Computed values

Compound	Space group	Case	Method	Remark	Result
Cu7Sn	Fm-3m	-	MACE-MPA-0 (machine-learned potential)	-	Hill shear modulus 41.54 GPa; polycrystalline Young's modulus (Hill) 112.0 GPa; second-order elastic constant C$_{11}$ 149.0 GPa; second-order elastic constant C$_{12}$ 109.3 GPa; second-order elastic constant C$_{44}$ 67.77 GPa; ν$_{VRH}$ 0.348
Mn$_{3}$Pt$_{2}$	P4/mmm, #123	-	PBEsol+DMFT	not the ground state	largest local d moment surviving at long times in the paramagnet 3.852 μ_B; maximum short-time (τ = 0) d-shell moment 3.967 μ_B
MgCdSTe	R3m, #160	+2% (0001) biaxial strain, out-of-plane dimension fixed	r2SCAN	-	energy relative to the unstrained structure 6.916 meV/atom; avg. in-plane stress (+ = tension) 1.989 GPa
InAl$_{3}$P$_{2}$As$_{2}$	P-4m2, #115	uniaxial ε_[110] = +2%, ε$_{⊥}$ = 0	HSE06	-	theoretical band gap E$_{g}$ 2.0 eV
KCuTe	Cmcm, #63	-	r2SCAN	-	softest optical mode frequency at q = 0 (negative if unstable) 20.62 cm⁻¹; direction-averaged optical dielectric constant 3.818; static refractive index n(0) averaged over directions 1.954
Sc$_{4}$In$_{2}$GaN$_{7}$	R3m, #160	-	BEEF-vdW	-	hole eff. mass (directional harmonic avg.) 0.480 mₑ
Y$_{4}$Te$_{3}$S$_{4}$	C2/m, #12	-	r2SCAN	-	volume per atom 28 Å^3/atom
W$_{2}$Re$_{2}$S$_{7}$Se	P3m1, #156	-	TM	doubtful: it includes the strain energy of another functional's geometry	formation energy from the elements -0.6 eV/atom